Calculations on Te substituting for I (site 1 of 2) in CsCrI3 (space group Pbcn) (1 in 24) with GAM yield a net spin moment of the cell of 31 μB and a largest spin moment on one atom of 3.820 μB.
Calculations on Mg replacing Ni (MgNi) in L12 FeNi3 (space group Pm-3m) (1/24 substitution) with HSE06 hybrid DFT (remark: doubtful) yield a net spin moment of the cell of 46.73 μB.
Calculations on O replacing F (OF) in alpha-cristobalite BeF2 (1/16 substitution) with DFT (PBEsol) yield a net spin moment of the cell of 1 μB and a largest spin moment on one atom of 0.709 μB.
Calculations on N replacing O (N_{O}) (next to 2 Si) in V2Si2O7 (space group Fd-3m) (1/28 substitution) with r2SCAN+D3(BJ)-ATM yield a net spin moment of the cell of 15 μB and a largest spin moment on one atom of 1.571 μB.
With SOGGA11, we obtain for a neutral N self-interstitial (N_{i}) in scandium indium nitride Sc2InN3 (space group Pmmm) (supercell size: 24 atoms) a net spin moment of the cell of 0.966 μB and a largest spin moment on one atom of 0.222 μB.
With r2SCAN+D3(BJ)-ATM, we obtain for N replacing O (NO) (3-fold site) in SrBaSe2O8 (space group R-3) (1/32 substitution) a net spin moment of the cell of 1 μB and a largest spin moment on one atom of 0.636 μB.
With r2SCAN+rVV10, we obtain for Ru substituting for S (site 2 of 3) in HfS3 (space group P21/m) (8.33% Ru) a net spin moment of the cell of 2 μB and a largest spin moment on one atom of 1.218 μB.
With vdW-DF-cx+U, we obtain for Ce replacing Sc (CeSc) in wolframite-type TaScO4 (space group P2/c) (1/4 substitution) a net spin moment of the cell of 1 μB and a largest spin moment on one atom of 0.978 μB.